First-principles data

formula, symmetry, theory, remark, result
Hf3Zr3NbN8, R-3m, r²SCAN, -, Re(ε) at 633 nm -6.4; imaginary part of the dielectric constant at a wavelength of 633 nm 2.1
LiMn(AsO4)(CO3), P21, r²SCAN+U, -, NN C–O separation 1.22 Å; NN As–O separation 1.67 Å; NN Mn–O separation 1.86 Å; NN Li–O separation 1.91 Å
Ba2ZrSe4, I4/mmm, r²SCAN+rVV10 shifted to the HSE06 gap, -, refractive index n (λ → ∞) 2.75; high-frequency relative permittivity 7.54; index of refraction n for 589 nm light 3.36; long-wavelength refractive-index anisotropy 0.088; birefringence (λ = 589 nm) 0.077; absorption threshold for vertical transitions at α = 1 μm⁻¹ 1.22 eV
Y2NbIr4Ga3, "P-4m2, no. 115", r²SCAN, -, absorption cross section per unit volume of a small sphere in water from 400 to 700 nm 13 μm²/μm³; absorption cross section per unit volume of a small sphere in water from 700 to 1350 nm 5.2 μm²/μm³
BaMg2MnH8, "P-3m1, no. 164", r²SCAN, -, magnitude of e²qQ/h at the Mg site 2.88 MHz; highest Mg NQR frequency 0.864 MHz; electric field gradient V_zz at Mn 8.53 ×10²¹ V/m²; EFG asymmetry parameter η at the Mn site 0.04; magnitude of e²qQ/h at the Mn site 68.1 MHz; highest Mn NQR frequency 20.4 MHz
Rb2MoI2Cl4, "I4/mmm, no. 139", HSE06, -, maximum absolute site-projected moment within Mo spheres 1.38 μ_B
NiRhGe2, Pmn21, r²SCAN, -, 4p orbital population per Ge atom (occupied states) 2.7; mean energy of the filled germanium 4p states measured from the Fermi level -3.90 eV
Rh5IrZn4, P4/mmm, r²SCAN, -, (ρλ)_max (worst transport axis) 31.4 ×10⁻¹⁶ Ω m²
Rb2MgTlSb2, "Ibam, no. 72", r²SCAN+rVV10, -, NN Mg–Sb separation 2.93 Å; NN Tl–Sb separation 3.15 Å; NN Rb–Tl separation 3.75 Å
Sc6GeAs2Te3, C2/m, r²SCAN, -, interband imaginary permittivity ε″ at 0.5 eV 1.2; interband imaginary permittivity ε″ at 0.75 eV 1.1; interband imaginary permittivity ε″ at 1 eV 3.3; interband imaginary permittivity ε″ at 1.25 eV 9.0; interband imaginary permittivity ε″ at 1.5 eV 10; interband imaginary permittivity ε″ at 2 eV 11
Ti6CoIn2, "P-62m, no. 189", r²SCAN, "With all its spins parallel, the crystal lies 29 meV per spin above this order in r2SCAN, which is far less than in the model. So its spins don't follow the model, and none of these values can be relied on", Weiss temperature θ_W -121 K
Ga2O3, "Cmc21, no. 36", r²SCAN shifted to the HSE06 gap, -, absorption threshold for vertical transitions at α = 1 μm⁻¹ 4.43 eV; calculated absorption onset relative to the band gap 0.08 eV; absorption threshold for vertical transitions at α = 10 μm⁻¹ 5.36 eV; direct absorption coefficient at 589 nm 0.00 per μm; maximum theoretical PV efficiency for a 0.5-micrometer-thick absorber (direct absorption only) 0.0 %
MnV4O12, "P1, no. 1", r²SCAN+U, -, electron mass 4° off the [1−10] direction 2.7 m₀; electron mass 8° off the [110] direction 9.1 m₀; effective electron mass at 3° to the ab-plane normal 18 m₀
BaMoO3, C2221, r²SCAN+U, -, compression modulus 99 GPa
bøgvadite (Na2Ba2SrAl4F20), -, r²SCAN, -, VB1–VB2 splitting 0.00 eV
SrPbZn2F8, "I-4, no. 82", r²SCAN, -, NN Zn–F separation 1.92 Å; NN Sr–F separation 2.48 Å; NN Pb–F separation 2.52 Å
RbLiHgTe2, "I-4m2, no. 119", r²SCAN with spin–orbit coupling, -, Δ_SO 0.75 eV; spin splitting ΔE_VB 0.00 meV; CB spin splitting 0.00 meV; spin-splitting parameter α of the conduction band 0.26 eV Å
TiV3Ga2C2, "P3m1, no. 156", r²SCAN, -, Drude plasma frequency 2.95 eV; rms electron group velocity at E_F 3.08 ×10⁵ m/s; electrical resistivity times electron MFP 19.0 ×10⁻¹⁶ Ω m²; plasma frequency along the direction where it is lowest 2.08 eV; largest principal plasma frequency 3.29 eV; ρ_0λ along the best axis 15.6 ×10⁻¹⁶ Ω m²
FeCoAlB2, "Amm2, no. 38", r²SCAN, -, interband imaginary permittivity ε″ at 0.5 eV 28; interband imaginary permittivity ε″ at 0.75 eV 28; interband imaginary permittivity ε″ at 1 eV 18; interband imaginary permittivity ε″ at 1.25 eV 14; interband imaginary permittivity ε″ at 1.5 eV 14; interband imaginary permittivity ε″ at 2 eV 15
AgI2Br, P21/c, r²SCAN+rVV10, -, volume per atom 33 Å³ per atom
AuIn2Te4, P3m1, r²SCAN+rVV10, -, "ħω_p (intraband, unscreened) 1.82 eV; smallest principal Drude plasma energy ħω_p 0.62 eV; lowest-energy plasmon 14.09 eV; percentage of solar radiation absorbed by an opaque slab 64 %; daylight transmittance of a 10 nm film 44 %; hyperbolic bandwidth 0.00 eV"
Y6GaTe5, "C2/m, no. 12", r²SCAN+rVV10, -, volume per atom 29 Å³ per atom
Cs2PtHg, P-3m1, r²SCAN, -, enthalpy of formation -0.3 eV atom⁻¹
MnSc2NpO8, "Cmmm, no. 65", r²SCAN, -, enthalpy of formation -3.1 eV atom⁻¹
K2PdTeSe, "Imm2, no. 44", r²SCAN+rVV10, -, VB1–VB2 splitting 0.01 eV
La2Pd3Zn6, "P-62m, no. 189", r²SCAN, -, orbital-resolved DOS at E_F for La 5d (eV⁻¹ per La atom) 0.91; orbital-resolved DOS at E_F for La 4f (eV⁻¹ per La atom) 0.13; orbital-resolved DOS at E_F for Pd 4d (eV⁻¹ per Pd atom) 0.15; orbital-resolved DOS at E_F for Zn 3d (eV⁻¹ per Zn atom) 0.007
Hg(AsF6)Cl, "C2, no. 5", r²SCAN, -, VB1–VB2 splitting 0.35 eV
Mn2RhPt5, "Pbam, no. 55", r²SCAN, -, enthalpy of formation -0.5 eV atom⁻¹
HfCoRh2, "P4/mmm, no. 123", r²SCAN, -, volume per atom 15 Å³ per atom
Y4COS2, "P2/m, no. 10", r²SCAN, -, "ħω_p (intraband, unscreened) 3.95 eV; smallest principal Drude plasma energy ħω_p 3.73 eV; lowest-energy plasmon 2.00 eV; width of the transparent region above the plasmon frequency 0.00 eV; plasmonic figure of merit −ε′/ε″ at 633 nm 0.07; percentage of solar radiation absorbed by an opaque slab 54 %"
CaCoSi2, "Cmcm, no. 63", r²SCAN, -, enthalpy of formation -0.5 eV atom⁻¹
Zn2Ga8Al3, Cmmm, r²SCAN, -, "ħω_p (intraband, unscreened) 7.73 eV; smallest principal Drude plasma energy ħω_p 7.50 eV; lowest-energy plasmon 13.85 eV; plasmonic figure of merit −ε′/ε″ at 633 nm 1.5; percentage of solar radiation absorbed by an opaque slab 15 %; daylight transmittance of a 10 nm film 10 %"